Calculated properties

Q: What does LAK give for monoclinic CoPd3GeSi3 in Pm?
A: The density of states within about 0.2 eV of the Fermi level is 0.289 states/eV per atom.